Computed values

Task: estimate the r²SCAN result for an O atom (bonded to 1 In and 2 Ga; 2.87 Å from the defect) at an O vacancy holding one H (charge +1; as H on metal; the missing O was bonded to 4 In; nearest metals In at 2.2 Å, In at 2.3 Å, In at 2.5 Å, In at 2.5 Å and Ga at 3.5 Å) in a-InGaZnO₄ (low density, 5.53 g/cc) (remark: such values missed their lab check; a learned potential made the glass).
Answer: NQCC C_Q for ¹⁷O 6.28 MHz and ηQ 0.03